Cr4 Mo1 Nb1 (space group F-43m), substitutional vanadium impurity at the molybdenum site, 1/4 substitution | BLYP (remark: doubtful: it includes the strain energy of another functional's geometry) | energy of substitution: -0.20 eV
Al1 Ba1 Mg1 Pd1 (space group R3m), Ga<sub>Al</sub> center, 1/8 substitution | r2SCAN+SOC (remark: doubtful: it includes the strain energy of another functional's geometry) | energy of substitution: -0.24 eV
Bi1 La2 O2 (space group I4/mmm), Y<sub>Bi</sub> center, 1/5 substitution | AM05 (remark: doubtful: it includes the strain energy of another functional's geometry) | energy of substitution: 2.30 eV
Ca1 La1 Pt4 Sn2 (space group P-6m2), In<sub>Sn</sub> center, 1/8 substitution | hybrid DFT (HSE06) (remark: doubtful: it includes the strain energy of another functional's geometry) | energy of substitution: 0.13 eV
cubic Laves phase TaCr<sub>2</sub>, Zr<sub>Cr</sub> center, 1/16 substitution | DFT (r2SCAN) | energy of substitution: 1.41 eV
shandite-type Pd<sub>3</sub>Pb<sub>2</sub>Se<sub>2</sub>, Sn<sub>Pb</sub> center (6-fold site), 1/8 substitution | PET-MAD-S 1.6 (machine-learned potential) | energy of substitution: 0.12 eV
Ge1 Si1 Sn2 (space group Pm), Al<sub>Sn</sub> center (site 4 of 6), 1/12 substitution | DFT (PBEsol) | energy of substitution: 0.16 eV
YPdTl (space group P31m), Sn substituting for Tl, 1 in 9 | DFT (PBEsol) | energy of substitution: -0.95 eV
B2 Ir5 Mg2 Ti1 (space group P4/mbm), Cu<sub>Ir</sub> center (4-fold site), 1/20 substitution | BEEF-vdW (remark: doubtful: it includes the strain energy of another functional's geometry) | energy of substitution: 1.24 eV
Au8 Ca3 Si3 (space group P-1), Pd<sub>Au</sub> center (site 4 of 4), 1/16 substitution | DFT (PBEsol) | energy of substitution: -0.69 eV
Pb1 Se2 Sn1 (space group P-1), Bi<sub>Se</sub> center (next to 2 Pb and 4 Sn), 1/12 substitution | DFT-LDA (remark: doubtful: it includes the strain energy of another functional's geometry) | energy of substitution: 1.60 eV
calcium scandate (space group I4<sub>1</sub>/amd), S<sub>O</sub> center, 1/16 substitution | hybrid DFT (HSE06) | energy of substitution: 3.24 eV
Ga2 Ni3 Y1 (space group P6/mmm), Sc<sub>Y</sub> center (6-fold site), 1/6 substitution | r2SCAN+rVV10 | energy of substitution: 0.13 eV
In5 Ni1 (space group I4/mcm), Pb<sub>In</sub> center (10-fold site), 1/20 substitution | DFT-LDA (remark: doubtful: it includes the strain energy of another functional's geometry) | energy of substitution: 0.55 eV
Ag2 Ge1 Si1 Te4 (space group Fmm2), In<sub>Ge</sub> center, 1/4 substitution | DFT (PBEsol) | energy of substitution: -0.53 eV
B4 Ba1 Pt4 (space group I4/m), Ga<sub>B</sub> center, 1/12 substitution | rev-vdW-DF2 (remark: doubtful: it includes the strain energy of another functional's geometry) | energy of substitution: 0.21 eV
Al3 Pd3 Pt1 Si1 (space group R3), Ga<sub>Pt</sub> center, 1/4 substitution | rMS-RPBEl (remark: doubtful: it includes the strain energy of another functional's geometry) | energy of substitution: 3.12 eV
BaSrPt (space group F-43m), Al substituting for Pt, 1 in 8 | DFT (PBEsol) (remark: doubtful) | energy of substitution: 2.25 eV
Ba3LaTi4O12 (space group P4/mmm), Sr substituting for Ba (site 2 of 3), 1 in 6 | PET-OMAD-S (machine-learned potential) | energy of substitution: -0.34 eV
La2ScZn3Ga4 (space group C222), Sn substituting for Zn (4-fold site), 1 in 9 | r2SCAN+SOC (remark: doubtful: it includes the strain energy of another functional's geometry) | energy of substitution: -0.47 eV
SrTa4O11 (space group P6322), Au substituting for Ta (site 1 of 2), 1 in 8 | r2SCAN+rVV10 | energy of substitution: 12.40 eV
Al3 Ni2 Pt1 (space group Pmmm), In<sub>Al</sub> center (next to 6 Al, 6 Ni and 2 Pt), 1/12 substitution | MACE-MPA-0 (machine-learned potential) | energy of substitution: 1.48 eV
Hf1 N5 Nb1 Zr3 (space group I4mm), Se<sub>N</sub> center (next to 4 Hf, 1 Nb and 1 Zr), 1/25 substitution | DFT (PBEsol) (remark: doubtful) | energy of substitution: 4.45 eV
Hg2Zn5Se2Te5 (space group P1), Bi substituting for Hg (next to 4 Te), 1 in 4 | DFT (PBEsol) | energy of substitution: 1.39 eV
Eu2 I2 O1 (space group Ibam), S<sub>O</sub> center, 1/6 substitution | hybrid DFT (HSE06) (remark: doubtful: it includes the strain energy of another functional's geometry) | energy of substitution: 1.85 eV
Cs1 Mg1 Rb1 Sn1 (space group Amm2), As<sub>Sn</sub> center (site 1 of 2), 1/8 substitution | r2SCAN+D3(BJ)-ATM (remark: doubtful) | energy of substitution: -0.76 eV
stannite CZTSe, Pt<sub>Sn</sub> center, 1/4 substitution | vdW-DF-cx (remark: doubtful: it includes the strain energy of another functional's geometry) | energy of substitution: 2.00 eV
InTe (space group Fm-3m), Ta substituting for In, 1 in 16 | hybrid DFT (HSE06) | energy of substitution: 0.82 eV
Al1 Ga5 In1 Sb7 (space group Cm), Se<sub>Sb</sub> center (site 4 of 7), 1/21 substitution | DFT (PBEsol) (remark: doubtful) | energy of substitution: -0.16 eV
Ca6 Ge1 Pd2 (space group P31m), Pt<sub>Pd</sub> center, 1/6 substitution | DFT (PBEsol) | energy of substitution: -0.60 eV
KCdCO3F (space group P-6c2), Rb substituting for K, 1 in 6 | SevenNet-0 (machine-learned potential) | energy of substitution: 0.07 eV
Pt2 S3 Se3 Zr1 (space group P3m1), As<sub>Se</sub> center (site 2 of 3), 1/12 substitution | r2SCAN+rVV10 | energy of substitution: 0.63 eV